With vdW-DF-cx, we obtain for CaLaPd2As2 (P-3m1) a volume of 21.4 Å³/atom.
With optB88-vdW, we obtain for intermetallic ScTi₂Al₄ (I4/mmm) a density of states within about 0.2 eV of the Fermi level of 0.961 states/eV per atom.
Calculations on the strontium lanthanum selenide SrLa₂Se₄ (Fd3̄m) with PET-MAD-S 1.6 (machine-learned potential) yield a formation energy of -2.24 eV/atom.
With TM, we obtain for the rubidium sodium magnesium oxide RbNaMgO₂ (C2/c) a calculated band gap of 2.75 eV.